DFT results

crystal; symmetry; functional; result
gallium selenide Ga2Se3; I4_1md, no. 109; r2SCAN+rVV10; "EFG Vzz (Ga) -5.13 ×10²¹ V/m²; ηQ(Ga) 0.43; unsigned quadrupole coupling constant (QCC) of Ga 21.2 MHz; highest-frequency Ga NQR line 10.9 MHz"
MgVB4; Immm; r²SCAN; "EFG Vzz (Mg) 0.37 ×10²¹ V/m²; ηQ(Mg) 0.18; unsigned quadrupole coupling constant (QCC) of Mg 1.76 MHz; highest-frequency Mg NQR line 0.525 MHz; EFG Vzz (V) 0.82 ×10²¹ V/m²; ηQ(V) 0.24"
intermetallic La5CoPb3; P6_3/mcm, no. 193; r²SCAN; "EFG Vzz (Co) 1.71 ×10²¹ V/m²; ηQ(Co) 0.00; unsigned quadrupole coupling constant (QCC) of Co 17.4 MHz; highest-frequency Co NQR line 3.72 MHz; EFG Vzz (Pb) 31.1 ×10²¹ V/m²; ηQ(Pb) 0.50"
TlSr2Cu2AmO7; Pmm2, no. 25; r2SCAN+U; "EFG Vzz (Tl) -44.6 ×10²¹ V/m²; ηQ(Tl) 0.46; EFG Vzz (Sr) -3.82 ×10²¹ V/m²; ηQ(Sr) 0.05; unsigned quadrupole coupling constant (QCC) of Sr 28.2 MHz; highest-frequency Sr NQR line 4.69 MHz"
sodium beryllium chloride Na4BeCl6; Cc, no. 9; r2SCAN+rVV10; "EFG Vzz (Be) -0.115 ×10²¹ V/m²; ηQ(Be) 0.68; unsigned quadrupole coupling constant (QCC) of Be 0.148 MHz; highest-frequency Be NQR line 0.079 MHz"
intermetallic ScZnGaAl; Pmmm, no. 47; r²SCAN; "EFG Vzz (Al) 2.01 ×10²¹ V/m²; ηQ(Al) 0.29; unsigned quadrupole coupling constant (QCC) of Al 7.14 MHz; highest-frequency Al NQR line 2.11 MHz"
LiCaBO3; Pbca, no. 61; r²SCAN; "EFG Vzz (Li) -0.164 ×10²¹ V/m²; ηQ(Li) 0.64; unsigned quadrupole coupling constant (QCC) of Li 0.158 MHz; highest-frequency Li NQR line 0.084 MHz; EFG Vzz (Ca) 1.24 ×10²¹ V/m²; ηQ(Ca) 0.47"
Y3RuAg2; P4/mmm; r²SCAN; "EFG Vzz (Ru) 2.48 ×10²¹ V/m²; ηQ(Ru) 0.00; unsigned quadrupole coupling constant (QCC) of Ru 27.6 MHz; highest-frequency Ru NQR line 8.28 MHz; EFG Vzz (Ag) -1.11 ×10²¹ V/m²; ηQ(Ag) 0.00"
barium lanthanum bismuth oxide Ba2LaBiO6; Fm-3m, no. 225; r²SCAN; "EFG Vzz (Ba) 0.00 ×10²¹ V/m²; EFG Vzz (La) 0.00 ×10²¹ V/m²; EFG Vzz (Bi) 0.00 ×10²¹ V/m²; EFG Vzz (O) 6.39 ×10²¹ V/m²; ηQ(O) 0.00; unsigned quadrupole coupling constant (QCC) of O 3.95 MHz"
KHICl; Pm; r2SCAN+rVV10; "EFG Vzz (Cl) 24.4 ×10²¹ V/m²; ηQ(Cl) 0.08; unsigned quadrupole coupling constant (QCC) of Cl 48.3 MHz; highest-frequency Cl NQR line 24.2 MHz"
Rb2YTe3O12; R-3m, no. 166; r²SCAN; "EFG Vzz (Te) -24.6 ×10²¹ V/m²; ηQ(Te) 0.22"
barium uranium tin sulfide Ba3U2SnS9; P-3m1, no. 164; r2SCAN+rVV10; "EFG Vzz (Sn) -1.51 ×10²¹ V/m²; ηQ(Sn) 0.00"